Simulation summary

AuCu2In (I-4m2)
functional: DFT (r2SCAN)
density: 11.85 g/cm3
mean nearest-neighbor separation: 2.752 Å
cell parameter a: 3.892 Å
lattice parameter c: 8.118 Å
mean distance between the copper site and the 12 closest atoms: 2.792 Å

CoNiW2Sb4 (P-3m1)
functional: DFT (r2SCAN)
density: 10.91 g/cm3
mean nearest-neighbor separation: 2.595 Å
cell parameter a: 3.753 Å
lattice parameter c: 12.13 Å
mean distance between the antimony site and the 6 closest atoms: 2.649 Å

Al2PSb (Pmn21)
functional: DFT (r2SCAN)
density: 3.487 g/cm3
mean nearest-neighbor separation: 2.448 Å
cell parameter a: 4.100 Å
cell parameter along the b axis: 7.137 Å
lattice parameter c: 6.728 Å
mean distance between the aluminum site and the 4 closest atoms: 2.526 Å

MgCN2 (I-42d)
functional: DFT (r2SCAN)
density: 1.936 g/cm3
mean nearest-neighbor separation: 1.427 Å
cell parameter a: 8.896 Å
lattice parameter c: 5.576 Å
minimum Mg–neighbor distance d_min: 2.040 Å

HfSSe (C2/m)
functional: r2SCAN+rVV10
density: 6.522 g/cm3
mean nearest-neighbor separation: 2.585 Å
cell parameter a: 12.63 Å
cell parameter along the b axis: 3.690 Å
lattice parameter c: 6.390 Å
interaxial angle β in the conventional cell: 98.25 °

MnO (Cmc21)
functional: DFT (PBEsol)
density: 4.921 g/cm3
mean nearest-neighbor separation: 1.975 Å
cell parameter a: 3.306 Å
cell parameter along the b axis: 5.302 Å
lattice parameter c: 5.463 Å
mean distance between the manganese site and the 4 closest atoms: 1.988 Å
experiment: MnO (cubic, Fm-3m): density 5.37 g/cm³ (298 K)

CaPbScIn (F-43m)
functional: DFT (r2SCAN)
density: 6.457 g/cm3
mean nearest-neighbor separation: 3.239 Å
cell parameter a: 7.481 Å
mean distance between the lead site and the 8 closest atoms: 3.239 Å

SnSSe (Cc)
functional: DFT (r2SCAN)
density: 4.128 g/cm3
mean nearest-neighbor separation: 2.458 Å
lattice parameter c: 6.544 Å
interaxial angle β in the conventional cell: 128.9 °
mean distance between the tin site and the 4 closest atoms: 2.480 Å